[r²SCAN] SiO2 (space group P42/mnm), mode I cleavage on (001), rutile structure, cleaved between atomic layers 1.33 Å apart, both surfaces terminated by Si and O (remark: not checked against measurements): unrelaxed cleavage energy (total for both faces) = 9.62 J m-2, maximum traction under rigid separation = 78.4 GPa, separation δ at maximum traction = 0.45 Å, unrelaxed work of separation per bond broken = 2.63 eV
[PBEsol on rescaled r2SCAN geometries] Al2O3 (space group R-3c), cleavage on the (01-11) plane, corundum-type structure, a corrugated cut whose sides interlock by 0.44 Å, with O outermost on both sides (remark: not checked against measurements; this cut was chosen for its relaxed work, and a flat one may break fewer bonds): unrelaxed cleavage energy (total for both faces) = 6.23 J m-2, σ_max of the rigid traction–separation curve (estimated at the r²SCAN peak position) = 46.1 GPa
[r²SCAN] body-centred cubic W(110) / melt-quenched TiN / body-centred cubic W(110) structure with a TiN thickness near 5 Å, energetically most favorable of 3 small supercell samples, bottom-to-top layer order, in-plane alignment with close-packed rows parallel (remark: this method missed its lab check; a learned potential made the glass; the film has reacted with the leads): rigid W_sep at the weakest rigid cut = 5.19 J m-2, relaxed separation work at the cut weakest under rigid separation = 3.95 J m-2, rigid work of separation between the lower W and the TiN = 6.52 J m-2, rigid-cut work of separation, TiN/upper W = 5.89 J m-2
[PBEsol on rescaled r2SCAN geometries] TiO2 (space group P42/mnm), mode I cleavage on (101), rutile form, two oxygen-terminated surfaces, layer spacing at the cut 0.97 Å before cleavage (remark: not checked against measurements): unrelaxed cleavage energy (total for both faces) = 3.65 J m-2, σ_max of the rigid traction–separation curve (estimated at the r²SCAN peak position) = 32.4 GPa